Simulation summary

Crystal & Symmetry & Method & Remark & Excess enthalpy over a mechanical mixture of P2/c HfTiO$_{4}$ and P2/c HfSnO$_{4}$ [meV per atom] \\
\hline
monoclinic hafnium titanium tin oxide (Hf$_{2}$TiSnO$_{8}$) & P2 & r2SCAN meta-GGA & doubtful: it includes the strain energy of another functional's geometry & 9.436 \\